Computed values

Calculations on an O atom (bonded to 2 In, 1 Ga and 1 Zn; 2.53 Å from the defect) at an O vacancy (charge +2; the missing O was bonded to 2 In and 2 Zn; nearest metals Zn at 1.8 Å, Zn at 2.1 Å, In at 2.3 Å, In at 2.7 Å and Ga at 3.3 Å) in amorphous In-Ga-Zn oxide (In:Ga:Zn = 2:1:1) with DFT-r2SCAN (remark: such values missed their lab check; a learned potential made the glass; includes a lasting rearrangement of the glass) yield a ¹⁷O quadrupole coupling constant (C_Q) of -1.71 MHz and a ηQ of 0.68.

With DFT-r2SCAN, we obtain for an O atom (bonded to 1 In, 1 Ga and 2 Zn at 1.87 to 2.43 Å) in amorphous InGaZnO4 (defect-free, quenched sample 8) (remark: such values missed their lab check; a learned potential made the glass) a ¹⁷O quadrupole coupling constant (C_Q) of -3.32 MHz and a ηQ of 0.51.

With LAK on r2SCAN geometries, we obtain for an O atom (bonded to 1 In, 1 Ga and 1 Zn; 3.74 Å from the defect) at an O vacancy (charge +2; the missing O was bonded to 2 In, 1 Ga and 1 Zn; nearest metals Zn at 1.8 Å, Ga at 2.5 Å, In at 2.6 Å, In at 2.7 Å and Zn at 3.5 Å) in amorphous In-Ga-Zn oxide (In:Ga:Zn = 4:2:3) (remark: such values missed their lab check; a learned potential made the glass; the structure isn't a minimum in HSE06) a ¹⁷O quadrupole coupling constant (C_Q) of 4.75 MHz.

Calculations on an O atom (bonded to 1 In, 1 Ga and 2 Zn; to 1 In, 1 Ga and 1 Zn without the defect; 3.84 Å from the defect) at interstitial H (charge +1; as a hydroxyl; nearest metals Zn at 2.3 Å, Zn at 2.5 Å, Ga at 2.5 Å, In at 2.9 Å and Ga at 3.0 Å) in amorphous In-Ga-Zn oxide (In:Ga:Zn = 1:1:2) with DFT-r2SCAN (remark: such values missed their lab check; a learned potential made the glass) yield a ¹⁷O quadrupole coupling constant (C_Q) of 2.34 MHz and a ηQ of 0.73.

With LAK on r2SCAN geometries, we obtain for an O atom (bonded to 4 Zn; 3.92 Å from the defect) at an O vacancy (charge +2; the missing O was bonded to 4 Zn; nearest metals Zn at 2.3 Å, Zn at 2.7 Å, Zn at 2.8 Å, Zn at 3.4 Å and Zn at 3.7 Å) in amorphous Ga-Zn-O with Ga:Zn = 1:5 (remark: such values missed their lab check; a learned potential made the glass) a ¹⁷O quadrupole coupling constant (C_Q) of -1.59 MHz.

With LAK on r2SCAN geometries, we obtain for an O atom (bonded to 2 Ga and 1 Zn; to 3 Ga and 1 Zn without the defect; 1.90 Å from the defect) at an O vacancy (charge 0; the missing O was bonded to 3 Ga; nearest metals Ga at 1.5 Å, Ga at 1.6 Å, Ga at 2.2 Å, Ga at 3.4 Å and Ga at 3.7 Å) in amorphous Ga-Zn-O with Ga:Zn = 5:1 (remark: such values missed their lab check; a learned potential made the glass) a ¹⁷O quadrupole coupling constant (C_Q) of 5.04 MHz.

With r2SCAN with semicore states, we obtain for an O atom (bonded to 2 In and 1 Ga at 1.82 to 2.23 Å) in a-InGaZnO (In:Ga:Zn = 2:2:1) (undefected host, quenched structure no. 2) (remark: such values missed their lab check; a learned potential made the glass) a ¹⁷O quadrupole coupling constant (C_Q) of 4.87 MHz.

With DFT-r2SCAN, we obtain for an O atom (bonded to 2 In and 1 Ga; 3.45 Å from the defect) at an O vacancy holding one H (charge +1; as H on metal; the missing O was bonded to 1 In and 2 Ga; nearest metals Ga at 1.8 Å, In at 1.9 Å, Ga at 2.2 Å, Ga at 3.6 Å and Ga at 3.7 Å) in a-InGaZnO (In:Ga:Zn = 1:2:1) (remark: such values missed their lab check; a learned potential made the glass; includes a lasting rearrangement of the glass) a ¹⁷O quadrupole coupling constant (C_Q) of 5.02 MHz and a ηQ of 0.64.

With HSE06 on r2SCAN geometries, we obtain for an O atom (bonded to 3 In; 3.45 Å from the defect) at an O vacancy (charge +2; the missing O was bonded to 3 In and 1 Ga; nearest metals Ga at 2.1 Å, In at 2.5 Å, In at 2.5 Å, In at 2.7 Å and In at 3.3 Å) in amorphous In-Ga-Zn oxide (In:Ga:Zn = 3:1:1) (remark: such values missed their lab check; a learned potential made the glass) a ¹⁷O quadrupole coupling constant (C_Q) of 4.50 MHz.

With LAK on r2SCAN geometries, we obtain for an O atom (bonded to 1 In and 2 Ga; 2.69 Å from the defect) at an O vacancy holding one H (charge +1; as H on metal; the missing O was bonded to 3 In and 1 Ga; nearest metals In at 2.0 Å, In at 2.2 Å, In at 2.3 Å, Ga at 2.9 Å and In at 3.7 Å) in amorphous In-Ga-O with In:Ga = 3:1 (remark: such values missed their lab check; a learned potential made the glass) a ¹⁷O quadrupole coupling constant (C_Q) of 6.07 MHz.

With LAK on r2SCAN geometries, we obtain for an O atom (bonded to 2 In and 1 Ga; 1.96 Å from the defect) at interstitial H (charge -1; as a hydroxyl; nearest metals In at 2.6 Å, Ga at 2.7 Å, In at 2.7 Å, In at 3.1 Å and Zn at 3.2 Å) in a-InGaZnO (In:Ga:Zn = 10:1:1) (remark: such values missed their lab check; a learned potential made the glass; metals trap two of the electrons, and in HSE06 such forms are almost never as stable as charge +1; includes a lasting rearrangement of the glass) a ¹⁷O quadrupole coupling constant (C_Q) of 3.16 MHz.

With r2SCAN with semicore states, we obtain for an O atom (bonded to 2 In and 1 Ga at 1.84 to 2.17 Å) in a-InGaZnO (In:Ga:Zn = 4:1:1) (undefected host, quenched structure no. 2) (remark: such values missed their lab check; a learned potential made the glass) a ¹⁷O quadrupole coupling constant (C_Q) of -3.92 MHz.